DFT results

According to r2SCAN molecular dynamics, the recoil ejection of Al from the surface of fluorinated (0001) surface of α-Al₂O₃, with 5.1 terminal and 5.1 bridging F per nm² (outward kick perpendicular to the surface on the Al atom (5 Al-O plus 1 Al-F surface bonds, 3.24 Å below the top atom), 1.37 nm² supercell at 0 K, one trajectory after 24.94 eV recoil) has a kinetic energy of the Al along the normal (at 4.1 fs) of 22.55 eV, a kinetic energy of the Al along the normal (at 8.49 fs) of 19.63 eV, a kinetic energy of the Al along the normal (at 12.35 fs) of 18.12 eV, a kinetic energy of the Al along the normal (at 17.22 fs) of 15.64 eV, a kinetic energy of the Al along the normal (at 21.62 fs) of 13.07 eV and a kinetic energy of the Al along the normal (at 27.46 fs) of 10.56 eV.